* α-cristobalite SiO2(101) with 4.9 single silanols per nm², band of the O-H stretch of weakly hydrogen-bonded OH bonded to Si (the higher in wavenumber of 2 such; 2 modes per cell) at the reacting site before the step Ge-O-H* + HfCl4 → Ge-O-HfCl3* + HCl (earlier: GeCl4 binds at O-H and loses Cl as HCl, then H2O replaces the grafted group's Cl with OH, releasing HCl (three times)), 1.6 nm² cell: rev-vdW-DF2 (remark: not checked against measurements) integrated IR absorption intensity per cell, polarised along the surface normal 4.7 km/mol